Computed values

Al2 Mo3 W3 (Pmm2, No. 25), substitutional Mn impurity at the W site (Mn_W) (site 1 of 2), 1/12 substitution
functional: DFT (r2SCAN)
density of states within about 0.4 eV of the Fermi level: 0.442 states/eV per atom

Au1 Bi1 (P6_3/mmc, No. 194)
functional: TM
density of states within about 0.4 eV of the Fermi level: 0.406 states/eV per atom